According to PBE+D3(BJ), Nb2Se3Te (space group P3m1) has a near-Fermi-level density of states (DOS, window half-width ≈ 0.4 eV) of 0.633 states/eV per atom.
According to rev-vdW-DF2, W$_{3}$NbS$_{8}$ (space group Cm) has a near-Fermi-level density of states (DOS, window half-width ≈ 0.4 eV) of 0.319 states/eV per atom.
At the PW91 level, RuCuAl4 (space group P4/nmm) shows a near-Fermi-level density of states (DOS, window half-width ≈ 0.4 eV) of 0.426 states/eV per atom.
According to LDA, Ga$_{2}$NAs (space group P3m1) has a near-Fermi-level density of states (DOS, window half-width ≈ 0.4 eV) of 0.115 states/eV per atom.
According to PBEsol, delta3-MoN (+2% biaxial strain in the (0001) plane, other dimensions held) has a near-Fermi-level density of states (DOS, window half-width ≈ 0.4 eV) of 0.397 states/eV per atom, an energy relative to the unstrained structure of 17.28 meV/atom and a ⟨σ$_{∥}$⟩ (tension positive) of 14.22 GPa.
According to LDA, ordered W$_{0.75}$Mo$_{0.25}$TiSi$_{2}$ (space group Pm) has a near-Fermi-level density of states (DOS, window half-width ≈ 0.4 eV) of 0.620 states/eV per atom.
At the PBE+D3(BJ) level, Pt$_{3}$TaSe$_{8}$ (space group P2/m) shows a near-Fermi-level density of states (DOS, window half-width ≈ 0.4 eV) of 0.364 states/eV per atom.
At the TPSS level, SnIn$_{6}$AlZr$_{10}$ (space group P-31m) shows a near-Fermi-level density of states (DOS, window half-width ≈ 0.4 eV) of 0.974 states/eV per atom.
At the r2SCAN level, TaNbCN (space group P3m1) shows a near-Fermi-level density of states (DOS, window half-width ≈ 0.4 eV) of 0.476 states/eV per atom.
According to PBE, β-Cu$_{2}$P$_{2}$O$_{7}$ (space group C2/m) (on the lattice of Mn2P2O7) has a near-Fermi-level density of states (DOS, window half-width ≈ 0.4 eV) of 0.385 states/eV per atom, a spin polarization P close to the Fermi level of -72.50 % and a maximum site-projected spin moment of 0.635 Bohr magnetons.
According to PBE, Ta2CrC3 (space group C2/m) has a near-Fermi-level density of states (DOS, window half-width ≈ 0.4 eV) of 0.289 states/eV per atom, a spin polarization P close to the Fermi level of -6.89 % and a maximum site-projected spin moment of 2.389 Bohr magnetons.
According to r2SCAN, Mo$_{2}$WN$_{3}$ (space group Cmc2$_{1}$) (at 10 GPa) has a near-Fermi-level density of states (DOS, window half-width ≈ 0.4 eV) of 0.433 states/eV per atom.
At the WC+SOC level, Sn$_{3}$ZrS$_{6}$Te$_{2}$ (space group Cm) (+3.6% biaxial strain in the (001) plane) shows a near-Fermi-level density of states (DOS, window half-width ≈ 0.4 eV) of 0.247 states/eV per atom.
At the PBEsol level, ordered Sn$_{0.5}$Ge$_{0.25}$Si$_{0.25}$Te$_{2}$ (space group P-42m) shows a near-Fermi-level density of states (DOS, window half-width ≈ 0.4 eV) of 0.607 states/eV per atom.
According to r2SCAN, orthorhombic Ni$_{2}$Si (+1% uniaxial strain along [100]) has a near-Fermi-level density of states (DOS, window half-width ≈ 0.4 eV) of 0.393 states/eV per atom.
At the PBE+D3(BJ) level, Cu6SeS5 (space group P3m1) (at 3 GPa) shows a near-Fermi-level density of states (DOS, window half-width ≈ 0.4 eV) of 0.320 states/eV per atom.